formula, symmetry, case, theory, remark, surface energy [J/m²]
cubic Ir1 Ru1 Sc2(110), Fm3̄m, 4.5 Å film, DFT (PBEsol), -, 2.10
rhombohedral Au3 Sb2(112̄0), R3̄m, 4.0 Å film, rev-vdW-DF2, doubtful: it includes the strain energy of another functional's geometry, 0.85
Li4ZnN2, R-3m, "(11-20) surface, 7.2 Å film", DFT (PBEsol), -, 0.84
tetragonal Al2 As1 Cu1 Se2(100), I4̄m2, 7.9 Å film, DFT (PBEsol), -, 0.59